Computed values

HISS gives a near-interface O vacancy in the nitrided SiO2/4H-SiC system on the polar (0001) and (000-1) faces (5.5 Å into the amorphous SiO2 from interface 1, the Si face, (0001), of 4H-SiC against nitrided SiO2, at a site bonded to 2 Si) (remark: one site in one model; a metastable level in HSE06; not converged with the cell's size; the same calculation in HSE06 missed its lab check) a Fermi level above the 4H-SiC VBM at which charge states +2 and +1 have equal formation energy of 1.33 eV.